DFT results

compound; case; method; remark; lowest segregation energy, referenced to a substitutional site in bulk Mo (negative values favour segregation) [eV]
Sb-doped Σ9 (114)[1-10] symmetric tilt grain boundary in bcc Mo; Γ = 1/0.84 atoms/nm²; RPBE; the same calculation in r2SCAN missed its lab check; -1.10